When ordered In$_{0.5}$Al$_{0.5}$Ag$_3$ (space group P4/mmm) is calculated with PBEsol, the cell volume per atom is 17.0 Å³ per atom.
We ran PBEsol on Hf2Zr4AgAu (space group P4/mmm) and found that its electronic DOS in a window of about ±0.4 eV centered on the Fermi energy is 0.833 states/eV per atom and its formation energy referenced to the P4/mmm phases of HfZr$_2$Ag and HfZr$_2$Au is -2.743 meV atom⁻¹.
We ran r2SCAN on the (11-20) surface of TiZnGa (space group P63/mmc) (6.3 Å film) and found that its average nearest-neighbor distance is 2.597 Å, its film thickness measured between the outermost atomic centers is 4.558 Å and its separation of the closest pair of atoms is 2.489 Å.
When Os$_2$SSb$_2$Te (space group P$\bar{1}$) is calculated with HSE06, the mean interatomic distance between sulfur and its 4 nearest neighbouring atoms is 2.491 Å.